{"compound": "diamond cubic silicon", "space_group": "Fd-3m, no. 227", "system": "interstitial zirconium atom (Zr_i), μ_tot(q = +1) = 3 μB, μ_tot(q = 0) = 2 μB", "method": "r2SCAN", "remark": "the spin is unsure; such barriers missed their lab check, and real ones can be far lower", "electron capture barrier from Marcus theory (initial charge state +1) [eV]": 0.15, "classical barrier for hole capture at charge state 0 (configuration-coordinate diagram) [eV]": 1.09, "activation barrier for capture of a hole at charge 0, Marcus model [eV]": 1.42}
{"compound": "2H-aluminum nitride", "system": "interstitial hydrogen atom (H_i), spin state with total moment 0 μB for defect charge +1 and 1 μB for defect charge 0, metastable form of the defect at charge +1", "method": "DD-r2SCAN", "remark": "one charge is never the lowest (negative U); one vibration describes it poorly; other motions may carry the capture; from an extrapolated curve; such barriers missed their lab check, and real ones can be far lower", "activation barrier for capture of a hole at charge 0, Marcus model [eV]": 0.12}
{"compound": "monoclinic zirconia", "space_group": "P21/c, no. 14", "system": "tungsten substitutional on zirconium (WZr), μ_tot(q = +1) = 1 μB, μ_tot(q = 0) = 2 μB", "method": "HISS", "remark": "the host also self-traps holes; such barriers missed their lab check, and real ones can be far lower", "activation barrier for capture of a hole at charge 0, Marcus model [eV]": 1.97}
{"compound": "wurtzite GaN", "space_group": "P63mc", "system": "Cd on Ga's site, net spin 1 μB at charge 0 and 0 μB at charge -1", "method": "r2SCAN", "remark": "such barriers missed their lab check, and real ones can be far lower", "activation barrier for capture of a hole at charge -1, Marcus model [eV]": 0.00}
{"compound": "sinoite (disilicon dinitride oxide)", "system": "vacant oxygen site (VO), μ_tot(q = 0) = 0 μB, μ_tot(q = -1) = 1 μB", "method": "DD-r2SCAN", "remark": "such barriers missed their lab check, and real ones can be far lower", "electron capture barrier from Marcus theory (initial charge state 0) [eV]": 0.02}
{"compound": "α-quartz silica", "space_group": "P3221, no. 154", "system": "iron substitutional on silicon (FeSi), spin state with total moment 4 μB for defect charge 0 and 5 μB for defect charge -1, metastable form of the defect at charge -1", "method": "HISS", "remark": "such barriers missed their lab check, and real ones can be far lower", "activation barrier for capture of a hole at charge -1, Marcus model [eV]": 0.25}
{"compound": "monoclinic hafnium oxide", "system": "tungsten substitutional on hafnium (WHf), spin state with total moment 2 μB for defect charge -2 and 1 μB for defect charge -3, metastable form of the defect at charge -3", "method": "r2SCAN", "remark": "one charge is never the lowest (negative U); the same atoms are lower as another defect; one charge would lose its carrier to a band; the carrier changes its orbital on the way; one vibration describes it poorly; from an extrapolated curve; such barriers missed their lab check, and real ones can be far lower", "electron capture barrier from Marcus theory (initial charge state -2) [eV]": 0.36}
{"compound": "monoclinic gallium oxide", "system": "lithium substitutional on gallium (LiGa), at the Ga site with 4 O neighbors (average distance 1.84 Å), spin moment 1 μB in the -1 charge state and 0 μB in the -2 charge state, with the -2 charge state in a metastable structure", "method": "HISS", "remark": "the host also self-traps holes; such barriers missed their lab check, and real ones can be far lower", "activation barrier for capture of a hole at charge -2, Marcus model [eV]": 0.15}
{"compound": "bixbyite indium oxide", "space_group": "Ia-3, no. 206", "system": "molybdenum substitutional on indium (MoIn), In site surrounded by 6 O atoms averaging 2.19 Å away, m_tot(q = +3) = 0 μB, m_tot(q = +2) = 1 μB", "method": "DD-r2SCAN", "remark": "such barriers missed their lab check, and real ones can be far lower", "electron capture barrier from Marcus theory (initial charge state +3) [eV]": 0.12}
{"compound": "IGZO (InGaZnO4)", "space_group": "P2/m, no. 10", "system": "interstitial nitrogen atom (N_i), cation-ordered cell, M = 0 μB at charge +3, M = 1 μB at charge +2", "method": "DD-r2SCAN", "remark": "an unsure charge correction; such barriers missed their lab check, and real ones can be far lower", "electron capture barrier from Marcus theory (initial charge state +3) [eV]": 0.25, "classical barrier for hole capture at charge state +2 (configuration-coordinate diagram) [eV]": 0.00, "activation barrier for capture of a hole at charge +2, Marcus model [eV]": 0.01}
{"compound": "ordered Hf0.5Zr0.5O2", "space_group": "Pc, no. 7", "system": "tungsten substitutional on hafnium (WHf), μ_tot(q = +1) = 1 μB, μ_tot(q = 0) = 2 μB", "method": "HISS", "remark": "the host also self-traps holes; such barriers missed their lab check, and real ones can be far lower", "activation barrier for capture of a hole at charge 0, Marcus model [eV]": 1.97}
{"compound": "β-Si3N4", "space_group": "P63/m", "system": "interstitial C, net spin 1 μB at charge +1 and 2 μB at charge 0, in a metastable form at charge +1", "method": "HSE06", "remark": "the carrier changes its orbital on the way; one vibration describes it poorly; from an extrapolated curve; such barriers missed their lab check, and real ones can be far lower", "electron capture barrier from Marcus theory (initial charge state +1) [eV]": 0.67, "classical barrier for hole capture at charge state 0 (configuration-coordinate diagram) [eV]": 0.15, "activation barrier for capture of a hole at charge 0, Marcus model [eV]": 0.15}
{"compound": "zincblende gallium arsenide", "space_group": "F-43m, no. 216", "system": "manganese substitutional on gallium (MnGa), μ_tot(q = 0) = 4 μB, μ_tot(q = -1) = 5 μB", "method": "HISS", "remark": "depends on the cell's size; such barriers missed their lab check, and real ones can be far lower", "activation barrier for capture of a hole at charge -1, Marcus model [eV]": 0.02}
{"compound": "4H-silicon carbide", "space_group": "P63mc, no. 186", "system": "palladium substitutional on silicon (PdSi), at a hexagonal (h) Si lattice site, total spin moment 3 μB in the -1 charge state and 2 μB in the -2 charge state", "method": "DD-r2SCAN", "remark": "such barriers missed their lab check, and real ones can be far lower", "electron capture barrier from Marcus theory (initial charge state -1) [eV]": 0.24}
{"compound": "diamond-cubic germanium", "system": "iridium on a lattice site (IrGe), μ_tot(q = +1) = 0 μB, μ_tot(q = 0) = 1 μB", "method": "HISS", "remark": "the carrier changes its orbital on the way; such barriers missed their lab check, and real ones can be far lower", "electron capture barrier from Marcus theory (initial charge state +1) [eV]": 0.58, "classical barrier for hole capture at charge state 0 (configuration-coordinate diagram) [eV]": 0.12, "activation barrier for capture of a hole at charge 0, Marcus model [eV]": 0.12}
{"compound": "diamond (carbon)", "system": "fluorine on a lattice site (FC), μ_tot(q = -1) = 2 μB, μ_tot(q = -2) = 1 μB", "method": "HSE06", "remark": "such barriers missed their lab check, and real ones can be far lower", "electron capture barrier from Marcus theory (initial charge state -1) [eV]": 0.00}